Computed values

compound & system & method & remark & result \\
\hline
GeS2 glass & one Kr atom, closest guest–host pair Kr···S at 3.19 Å, in one cell's bottleneck centred 2.36 Å from the nearest atom of the glass without the guest & transition-state theory on r2SCAN+rVV10 & not checked against measurements; a learned potential made the glass; what the saddle joins is unconfirmed; the barrier is only a lower bound for its path; uncertain by an order of magnitude or more; a real film may be far more permeable & log10(P in mol/m/s/Pa) for the given cell, dilute-gas regime, 25 °C -28.1; log10(P in mol/m/s/Pa) for the given cell, dilute-gas regime, 200 °C -22.9; log10(P in mol/m/s/Pa) for the given cell, dilute-gas regime, 400 °C -20.3 \\
amorphous SiO2 between Mo(110) electrodes with 1.8 more O per nm² & C on O's site (1.4 Å outside the electrode's outer plane; nearest its centre are C at 0.0 Å, Si at 1.8 Å and Mo at 2.1 Å) in a stack & PBEsol on r2SCAN geometries & atoms' shifts narrowly missed their lab check; one small model of the interface; the stack has a lower, rebuilt form & initial-state contribution to the defect-induced O 1s binding-energy shift of an atom 3.1 Å from the defect's center -0.32 eV; initial-state contribution to the defect-induced Mo 3d binding-energy shift of an atom 3.3 Å from the defect's center 0.09 eV; initial-state contribution to the defect-induced Si 2p binding-energy shift of an atom 3.3 Å from the defect's center -0.14 eV; initial-state contribution to the defect-induced Mo 3d binding-energy shift of an atom 3.6 Å from the defect's center 0.02 eV; initial-state contribution to the defect-induced Si 2p binding-energy shift of an atom 3.6 Å from the defect's center -0.30 eV; initial-state contribution to the defect-induced O 1s binding-energy shift of an atom 3.7 Å from the defect's center -0.23 eV \\
added hydrogen atom in amorphous Ru70Ta30 & average over simulation cells, lowest-energy site half occupied, in equilibrium with H2 treated as an ideal gas & RPBE on rescaled r2SCAN geometries & the same calculation in r2SCAN missed its lab check on diffusion barriers; a learned potential made the glass & common logarithm of the gas pressure p (bar) at 25 °C 4.3; common logarithm of the gas pressure p (bar) at 100 °C 4.7; common logarithm of the gas pressure p (bar) at 400 °C 5.5 \\
ring-opening reaction between aqueous H2F3⁻ and the strained-SiO2 model compound Si(OH)2O(SiH2O) via Si–O scission at Si(OH)2-O & associative pathway, 3 additional explicit waters, etchant concentration 1 mol/L & ωB97M-V/SMD//B3LYP-D4 & this method missed its lab check & Gibbs free energy of the reactant complex relative to the separated reactants at 25 °C 6.0 kJ mol⁻¹; ΔG‡(TS1) vs. separated reactants (Si–F formation, 25 °C) 23.2 kJ mol⁻¹; ΔG(INT) vs. separated reactants (adduct, 25 °C) -23.5 kJ mol⁻¹; ΔG(separated reactants → product complex) at 25 °C -111.0 kJ mol⁻¹ \\
Al3O3N glass & reaction Al-O + NH3 → Al-NH2 + H-O of one molecule with one Al-O bond, one representative 1.86 Å bond, attacked Al coordinated by 5 O and 1 N, leaving O by 3 Al at 129° and 140° to that bond & rev-vdW-DF2 on r2SCAN+rVV10 geometries & not checked against measurements; a learned potential made the glass; other bonds change too; the search is unsure in glasses with a metal; includes a lasting rearrangement of the glass & encounter complex energy relative to the infinitely separated molecule and glass 2.18 eV \\
HfO2:Sc,V (3.12 and 3.12 cat%, respectively) in the monoclinic P21/c phase & 0 GPa, Hf30ScVO64 quasirandom supercell, single configuration & DFT-r2SCAN & not checked against measurements & relative energy (polar Pca2_1 phase = 0) -57.7 meV per formula unit \\
gas-phase addition MoO2(acac)2 + SiH4 → Mo(SiH3O)(acac)2(OH) & acac: acetylacetonate & ωB97X-D3(BJ) (ωB97X-V for some structures) & - & S(TS) − S(separated reactants) at 298 K and 1 bar on the singlet spin surface -154.6 J/(mol K); ZPVE term in the enthalpy barrier for the singlet channel with respect to infinitely separated reactants -1.2 kJ mol⁻¹ \\
bare TiN film surface, (100) orientation & reaction Ta(NtBu)(NEt2)3 → Ta(NtBu)(NEt2)2* + NEt2* (dissociative adsorption), 1.16 nm² simulation cell & r2SCAN+rVV10 & crowded by its periodic images & Bader atomic charge Q(Ti) of the reacting atom in the transition-state structure 1.89 e; Bader atomic charge Q(Ta) of the reacting atom in the transition-state structure 2.23 e; Bader atomic charge Q(N) of the reacting atom in the transition-state structure -1.20 e \\